Computed values

According to r2SCAN meta-GGA, γ′-Co₄N has a formation energy of 0.09 eV/atom.

At the r2SCAN+U level, TiV(PO₄)₂ (C2/m) shows a formation energy of -2.73 eV/atom.